DFT results

hafnium palladium silicide (Hf2PdSi2) (C2/m, no. 12) by r2SCAN → elastic modulus c44 112 GPa, elastic modulus c55 101 GPa, elastic modulus c66 104 GPa, elastic modulus c15 4.0 GPa, elastic modulus c25 7.3 GPa, elastic modulus c35 3.0 GPa
Fr1 O3 Rb1 Se1 (P-3m1, no. 164) by r2SCAN+SOC → VB spin splitting 0.00 meV, valence-band spin-splitting strength αv 0.00 eV Å, conduction-electron spin splitting 0.00 meV, linear spin-splitting coefficient of the conduction band 0.00 eV Å
C12H18N4O6 (P21/c, no. 14) by r2SCAN+rVV10 shifted to the HSE06 gap → direct absorption edge (α = 1 μm⁻¹) 3.38 eV, calculated absorption onset relative to the band gap 0.00 eV, direct absorption edge (α = 10 μm⁻¹) 3.48 eV, direct optical absorption coefficient α at λ = 589 nm 0.00 per μm, limiting efficiency of a 0.5-micrometre-thick solar cell based on the direct absorption spectrum 1.8 %
barium aluminum sulfide (Ba2Al2S5) (C2/c, no. 15) by r2SCAN+rVV10 → compression modulus 40 GPa
C8H7Br2NO (P21/c, no. 14) by r2SCAN+rVV10 shifted to the HSE06 gap → long-wavelength index of refraction 1.88, electronic dielectric constant 3.55, n at 589 nm 1.97, long-wavelength Δn 0.475, birefringence Δn at 589 nm 0.537, Vd 11
thallium vanadium bromide (TlV2Br6) (C2/m, no. 12) by HSE06 → calculated smallest direct gap 1.04 eV
sodium cerium vanadium fluoride (NaCeVF6) (P-31c, no. 163) by r2SCAN+U → formation energy -3.55 eV per atom
Ag1 Cu1 Sn1 Te4 Zn1 (I-4, no. 82) by r2SCAN+rVV10 → elastic modulus c11 66.1 GPa, elastic modulus c12 42.8 GPa, elastic modulus c13 42.5 GPa, elastic modulus c33 66.0 GPa, elastic modulus c44 26.4 GPa, elastic modulus c66 25.8 GPa
indium chromium fluoride (InCrF4) (C2/m, no. 12) by r2SCAN+U+rVV10 → Cr local moment 2.39 μB
strontium palladium platinum boride (Sr3Pd6PtB2) (R-3m, no. 166) by r2SCAN → principal component of the electric field gradient at the palladium site -9.04 ×10²¹ V/m², Pd-site field-gradient asymmetry parameter 0.91, absolute value of the nuclear quadrupole coupling constant of palladium 144 MHz, position of the highest-frequency peak in the palladium NQR spectrum 38.7 MHz, principal component of the electric field gradient at the boron site -0.42 ×10²¹ V/m², B-site field-gradient asymmetry parameter 0.00
intermetallic La3Fe2Sn7 (Cmmm, no. 65) by r2SCAN → Fe-projected spin moment magnitude from a calculation with spin-orbit coupling 2.45 μB
potassium cerium titanium selenide (K3Ce2TiSe6) (C2/m, no. 12) by r2SCAN+rVV10 → mean atomic volume 28.9 Å3/atom
ordered SrIn0.5Ga0.5 (P4/mmm, no. 123) by r2SCAN → Fermi-level density of states 0.22 per eV per atom
Ge1 N2 S1 Sc4 (P-6m2, no. 187) by r2SCAN → shear modulus μ 97.1 GPa, modulus of elasticity in tension 236 GPa, Poisson coefficient 0.22, density 4.36 g/cm³, bulk modulus (K) 138 GPa, AU 0.01
tin vanadium selenide (SnVSe2) (P63/mmc, no. 194) by r2SCAN → Sn-5s N(EF) per eV per Sn atom 0.080, Sn-5p N(EF) per eV per Sn atom 0.34, V-3d N(EF) per eV per V atom 0.96, Se-4p N(EF) per eV per Se atom 0.11
thallium manganese plutonium chloride (TlMnPuCl6) (P-31c, no. 163) by r2SCAN+U → principal component of the electric field gradient at the chlorine site -5.31 ×10²¹ V/m², Cl-site field-gradient asymmetry parameter 0.38, absolute value of the nuclear quadrupole coupling constant of chlorine 10.5 MHz, position of the highest-frequency peak in the chlorine NQR spectrum 5.37 MHz